Simulation summary

Formula; Space group; System; Functional; Remark; Surface formation energy [J m⁻²]
orthorhombic AlGa₂N₃; Imm2; (100) slab, t_film = 7.9 Å; SevenNet-l3i5 (machine-learned potential); -; 1.9
orthorhombic Zr₂SiGe; Pmn2₁; (100) slab, t_film = 7.6 Å; PET-MAD-S 1.6 (machine-learned potential); -; 1.8
orthorhombic LiB₂C₄; Amm2; (010) slab, t_film = 11.8 Å; RPBE; doubtful: it includes the strain energy of another functional's geometry; 3.4
orthorhombic AlNbO₄; Cmmm; (010) slab, t_film = 12.9 Å; revPBE; doubtful: it includes the strain energy of another functional's geometry; 0.1
MoPt2-type VPt₂; -; (100) slab, t_film = 9.6 Å; PET-OMat-S (machine-learned potential); -; 2.3
rhombohedral Al₂PAs; R3m; (11-20) slab, t_film = 3.9 Å; RPBE; doubtful: it includes the strain energy of another functional's geometry; 0.5
tetragonal CaFe₂P₂; I4/mmm; (100) slab, t_film = 3.8 Å; MACE-MPA-0 (machine-learned potential); -; 1.9
CsCl-type AuMg; -; (110) slab, t_film = 4.6 Å; LDA; doubtful: it includes the strain energy of another functional's geometry; 1.0
trigonal YLuO₃; P3m1; (11-20) slab, t_film = 5.4 Å; PBEsol; -; 1.7
hexagonal TaS; P-6m2; (11-20) slab, t_film = 9.8 Å; PW91; doubtful: it includes the strain energy of another functional's geometry; 1.1
RhPt; R-3m; (11-20) surface, 9.5 Å film; PET-MAD-S 1.6 (machine-learned potential); -; 2.4
trigonal Co₂AlSi₂; P-3m1; (11-20) slab, t_film = 3.9 Å; MACE-MPA-0 (machine-learned potential); -; 1.6